First-principles data

According to DD-PBE0 on HSE06 geometries, an interstitial F atom in wurtzite GaN (charge 0, spin 1/2, about Cs symmetry, nucleus: Ga with 4 N at 1.96 to 1.97 Å, 2.63 Å from the atom with the most spin) (remark: this charge is never the stable one) has a quadrupole coupling eQVzz/h of ⁶⁹Ga of 4.17 MHz and a net spin on the atom (in its Voronoi cell) of 0.000 electrons.